Computed values

r2SCAN+U gives Zn2MnSiO6H2 [P21/c] a splitting between the top valence band and the next same-spin band of 0.10 eV.
r2SCAN+rVV10 gives C20H20MnN6O10 [P-1] a splitting between the top valence band and the next same-spin band of 0.52 eV and a ΔE to VB top of opposite spin of 1.40 eV.
DFT (r2SCAN) predicts that RuLiRbO4 [P63] has a splitting between the top valence band and the next same-spin band of 0.00 eV.
r2SCAN+rVV10 gives OsHCl6 [P-1] a splitting between the top valence band and the next same-spin band of 0.19 eV.
r2SCAN+U predicts that KUP2O8 [R-3] has a splitting between the top valence band and the next same-spin band of 0.17 eV and a ΔE to VB top of opposite spin of 0.18 eV.
r2SCAN+U predicts that CoLa2GeO6 [P21/c] has a splitting between the top valence band and the next same-spin band of 0.01 eV.
r2SCAN+rVV10 predicts that PdTlLi2Br6 [P-1] has a splitting between the top valence band and the next same-spin band of 0.65 eV.
r2SCAN+U+rVV10 gives TiTl2NaCl6 [P-1] a splitting between the top valence band and the next same-spin band of 1.41 eV.
r2SCAN+U+rVV10 gives VPuKBr6 [P-31c] a splitting between the top valence band and the next same-spin band of 0.00 eV and a ΔE to VB top of opposite spin of 1.85 eV.
r2SCAN+rVV10 gives C12H12CoN8O2 [P21/c] a splitting between the top valence band and the next same-spin band of 0.07 eV.
DFT (r2SCAN) gives PtBa2LiO6 [Fm-3m] a splitting between the top valence band and the next same-spin band of 0.08 eV.
r2SCAN+U gives Cr3NaO8 [C2/m] a splitting between the top valence band and the next same-spin band of 0.06 eV.
DFT (r2SCAN) gives IrPm6O12 [R-3] a splitting between the top valence band and the next same-spin band of 0.01 eV.
DFT (r2SCAN) gives PdClF2 [P1] a splitting between the top valence band and the next same-spin band of 0.36 eV.
DFT (r2SCAN) predicts that Cu2CdB2O6 [P21/c] has a splitting between the top valence band and the next same-spin band of 0.00 eV.
DFT (r2SCAN) predicts that Mn2Os(CN)6 [P-31m] has a splitting between the top valence band and the next same-spin band of 0.00 eV.
r2SCAN+U predicts that Fe3NbV2P6O24 [R3] has a splitting between the top valence band and the next same-spin band of 0.00 eV and a ΔE to VB top of opposite spin of 0.32 eV.
r2SCAN+U+rVV10 predicts that MnHgTl2Br6 [P-1] has a splitting between the top valence band and the next same-spin band of 0.56 eV.
r2SCAN+rVV10 gives OsNaCl6 [P42/m] a splitting between the top valence band and the next same-spin band of 0.00 eV.
r2SCAN+U gives FeNiLi4O6 [C2] a splitting between the top valence band and the next same-spin band of 0.46 eV.
DFT (r2SCAN) gives Ca4GdO(BO3)3 [Cm] a splitting between the top valence band and the next same-spin band of 0.01 eV.
DFT (r2SCAN) predicts that NpGaYO6 [P-31c] has a splitting between the top valence band and the next same-spin band of 0.00 eV and a ΔE to VB top of opposite spin of 0.55 eV.
DFT (r2SCAN) predicts that IrCa2SrO5 [Immm] has a splitting between the top valence band and the next same-spin band of 0.08 eV.
r2SCAN+rVV10 gives CrScK2Se4 [P2/m] a splitting between the top valence band and the next same-spin band of 0.00 eV.